Simulation summary

Within DFT-PBEsol, AlGa₃As₄ grown cation-first on Ga₃InAs₄ that is strained by −1% is found to have an absolute strain in the barrier layer of 0.800 %.
MgCdSe₂ on In₂PAs (ε = +0.5%) with anion-first stacking was studied in DFT-PBEsol, where its absolute strain in the barrier layer equals 0.0485 %.
Within DFT-PBEsol, In₄PAs₃ on AlGaSb₂ (ε = +0.6%) with anion-first stacking is found to have an absolute strain in the barrier layer of 2.27 %.
AlP/Si with an anion-terminated interface at +1% strain was studied in DFT-PBEsol, where its absolute strain in the barrier layer equals 0.335 %.
Within DFT-PBEsol, AlSb grown cation-first on AlGa₃Sb₄ that is strained by +0% is found to have an absolute strain in the barrier layer of 0.560 %.
Within DFT-PBEsol, InP/Ga₃InAs₄ (ε = +0.25%, cation-first stacking, Si–Si pairs) is found to have an absolute strain in the barrier layer of 1.65 %.
In₄P₃As grown cation-first on GaInAs₂ that is strained by +0.25% was studied in DFT-PBEsol, where its absolute strain in the barrier layer equals 0.709 %.
Within DFT-PBEsol, AlIn₃PAs₃ grown cation-first on AlGaAsSb that is strained by +0.7% is found to have an absolute strain in the barrier layer of 0.178 %.
Within DFT-PBEsol, Ga₂In₂AsSb₃ grown cation-first on InAs that is strained by −1% is found to have an absolute strain in the barrier layer of 2.88 %.
Within DFT-PBEsol, AlInAs2 on Al3InAs2Sb2 at −2% strain, anion first is found to have an absolute strain in the barrier layer of 0.202 %.
Within DFT-PBEsol, InP grown cation-first on GaIn₃As₃Sb that is strained by −1.2% is found to have an absolute strain in the barrier layer of 2.35 %.
Within DFT-PBEsol, InP grown cation-first on GaIn₃As₄ that is strained by −1.2% is found to have an absolute strain in the barrier layer of 0.519 %.
Within DFT-PBEsol, GaAs grown cation-first on Ga₃InAs₄ that is strained by +0.3% is found to have an absolute strain in the barrier layer of 2.19 %.
Within DFT-PBEsol, GaP/Si₇Ge (ε = +2.2%, cation-first stacking, Al–Si pairs) is found to have an absolute strain in the barrier layer of 2.69 %.
CdS grown cation-first on GaIn₃As₄ that is strained by +0% was studied in DFT-PBEsol, where its absolute strain in the barrier layer equals 2.68 %.
GaInPSb/InAs (ε = −0.8%, cation-first stacking, P–Ga pairs) was studied in DFT-PBEsol, where its absolute strain in the barrier layer equals 0.861 %.